Calculated properties

delta-AuSn (P63/mmc) was studied in DFT-HSE06, where its average DOS within approximately ±0.2 eV of the Fermi level equals 0.320 states/eV per atom and its mean Fermi speed equals 11.52 10⁵ m/s.